Simulation summary

[r2SCAN molecular dynamics] Si(111), with one H on each top Si atom, then modified (H replaced by Cl: 7.8 per nm²), recoil ejection of SiCl from the surface, kick along the outward normal to the group SiCl as a whole, which has 3 Si-Si bonds to the surface and whose Si lies 2.06 Å below the highest atom, 1.15 nm² cell at 0 K, one trajectory after a recoil of 8.435 eV: kinetic energy of the SiCl along the normal (at 10.16 fs) = 7.57 eV, kinetic energy of the SiCl along the normal (at 21.43 fs) = 5.56 eV, kinetic energy of the SiCl along the normal (at 36.61 fs) = 3.16 eV, kinetic energy of the SiCl along the normal (at 53.55 fs) = 1.92 eV, kinetic energy of the SiCl along the normal (at 78.44 fs) = 1.17 eV, kinetic energy of the SiCl along the normal (at 106.33 fs) = 0.81 eV